Simulation summary

Crystal  Space group  System  Method  Workfunction [eV]
(211)-oriented Pt2YZn4 surface  #136  -  r2SCAN meta-GGA  4.2
(111)-oriented Ba2CuGeSi2 surface  #69  -  r2SCAN meta-GGA  2.7
PtB (platinum monoboride)  #166  (10-11) facet  r2SCAN+D4  5.1
(110)-oriented Hf2IrMn surface  #225  NM calculation  r2SCAN meta-GGA  4.4
(121)-oriented CoFeZr surface  #74  -  r2SCAN meta-GGA  3.9
Ba2PaO4  Pbam  (111) surface  r2SCAN meta-GGA  2.3
(10-2)-oriented HfOZr surface  #14  -  r2SCAN meta-GGA  3.6
Hf3Si  Cmcm  (130) surface  r2SCAN meta-GGA  4.2
(111)-oriented ordered Hf0.5Ti0.5Ir3 surface  #123  -  r2SCAN meta-GGA  4.6
(001)-oriented BaIn6Pd surface  #123  -  r2SCAN meta-GGA  3.0
(111)-oriented B2Ti2W surface  #127  -  r2SCAN meta-GGA  4.4
(111)-oriented Au3BiSr2 surface  #69  -  r2SCAN meta-GGA  3.7